Computed values

Ni4Au2Sn7 (C2/m), (001) surface, 8.2 Å film by GGA-PBEsol → work function 4.72 eV